First-principles data

Compound & Symmetry & System & Functional & Remark & Result \\
\hline
NiFe & - & (001)-oriented film, approximately 9 Å thick, {110} in cubic notation, with copper replacing the outermost iron & r²SCAN & - & mean density of states in a window of roughly ±0.2 eV centred on E$_F$ 0.789 states/eV per atom; near-E$_F$ spin polarization -61.03 %; highest spin moment of any atom 3.076 μB \\
CoAgAl$_2$ & P4/mmm & - & DFT-LDA & - & mean density of states in a window of roughly ±0.2 eV centred on E$_F$ 0.361 states/eV per atom; near-E$_F$ spin polarization 0.87 %; highest spin moment of any atom 0.517 μB \\
titanium monosilicide & Cmmm & (010) surface plane, film thickness 6.2 Å & GGA-PBEsol & - & mean density of states in a window of roughly ±0.2 eV centred on E$_F$ 0.738 states/eV per atom \\
S-MgCuAl$_2$ & - & (001) surface plane, film thickness 14.2 Å & PBE+D3(BJ) & - & mean density of states in a window of roughly ±0.2 eV centred on E$_F$ 0.373 states/eV per atom \\
Nb$_2$Mo$_3$ & C2/m & (100) surface plane, film thickness 6.5 Å & DFT-LDA & - & mean density of states in a window of roughly ±0.2 eV centred on E$_F$ 1.205 states/eV per atom \\
RuNiAl$_6$ & P$\bar{6}$m2 & (11$\bar{2}$0) surface plane, film thickness 6.3 Å & GGA-PBE & - & mean density of states in a window of roughly ±0.2 eV centred on E$_F$ 0.317 states/eV per atom \\
YAuPb & F-43m & - & GGA-PBEsol & - & mean density of states in a window of roughly ±0.2 eV centred on E$_F$ 0.082 states/eV per atom \\
manganese phosphide & Pnma & (100) surface plane, film thickness 7.8 Å & DFT-LDA & doubtful & mean density of states in a window of roughly ±0.2 eV centred on E$_F$ 1.030 states/eV per atom \\
MnCdPI & P3m1 & (11$\bar{2}$0) surface plane, film thickness 5.9 Å & GGA-PBE & doubtful: the cells may differ in a second way, such as a distortion that only some of them made, so their differences needn't come from the stated change & mean density of states in a window of roughly ±0.2 eV centred on E$_F$ 0.418 states/eV per atom; near-E$_F$ spin polarization 57.55 %; highest spin moment of any atom 3.176 μB \\
WGeSi & I4mm & (100) surface plane, film thickness 4.9 Å & DFT-LDA & - & mean density of states in a window of roughly ±0.2 eV centred on E$_F$ 0.465 states/eV per atom \\
alpha-scandium & - & (0001) surface plane, film thickness 10.3 Å & GGA-PBE & - & mean density of states in a window of roughly ±0.2 eV centred on E$_F$ 2.736 states/eV per atom \\
ordered YAlGe$_{0.5}$Si$_{0.5}$ & Amm2 & (010) surface plane, film thickness 8.0 Å & GGA-PBEsol & doubtful & mean density of states in a window of roughly ±0.2 eV centred on E$_F$ 0.493 states/eV per atom \\
D023-ZrGa$_3$ & I4/mmm & (100) surface plane, film thickness 8.0 Å & WC & - & mean density of states in a window of roughly ±0.2 eV centred on E$_F$ 0.353 states/eV per atom \\
monoclinic titanium monoxide & - & (010) surface plane, film thickness 8.2 Å & DFT-LDA & - & mean density of states in a window of roughly ±0.2 eV centred on E$_F$ 0.411 states/eV per atom \\
PdNi & P$\bar{6}$m2 & (11$\bar{2}$0) surface plane, film thickness 9.3 Å & r²SCAN & - & mean density of states in a window of roughly ±0.2 eV centred on E$_F$ 0.937 states/eV per atom; near-E$_F$ spin polarization -72.70 %; highest spin moment of any atom 1.063 μB \\
V2CAs & P63/mmc & (11-20) surface, 6.1 Å film & r²SCAN & - & mean density of states in a window of roughly ±0.2 eV centred on E$_F$ 0.766 states/eV per atom \\
ScHfSi & P6$_3$/mmc & (10$\bar{1}$0) surface plane, film thickness 16.1 Å & GGA-PBEsol & - & mean density of states in a window of roughly ±0.2 eV centred on E$_F$ 1.006 states/eV per atom \\
TiAl2 & Cmmm & - & DFT-LDA & - & mean density of states in a window of roughly ±0.2 eV centred on E$_F$ 0.440 states/eV per atom \\
FeVSi$_2$ & P2$_1$ & - & DFT-LDA & - & mean density of states in a window of roughly ±0.2 eV centred on E$_F$ 0.819 states/eV per atom \\
Ti$_2$HfCN$_2$ & Imm2 & (010) surface plane, film thickness 8.7 Å & BLYP & - & mean density of states in a window of roughly ±0.2 eV centred on E$_F$ 0.291 states/eV per atom \\
MgLiBi & F-43m & (110) surface, 11.4 Å film & GGA-PBEsol & doubtful & mean density of states in a window of roughly ±0.2 eV centred on E$_F$ 0.119 states/eV per atom \\
L12 TaCo3 & Pm-3m & (111) surface, 8.3 Å film & GGA-PBE & - & mean density of states in a window of roughly ±0.2 eV centred on E$_F$ 1.498 states/eV per atom \\
Fe2CoNi & Pmma & - & GGA-PBEsol & - & mean density of states in a window of roughly ±0.2 eV centred on E$_F$ 1.078 states/eV per atom; near-E$_F$ spin polarization -28.84 %; highest spin moment of any atom 2.480 μB \\
Si3C & - & (11-20) film, about 8 Å thick, with Ge for the outermost Si & DFT-LDA & - & mean density of states in a window of roughly ±0.2 eV centred on E$_F$ 0.276 states/eV per atom \\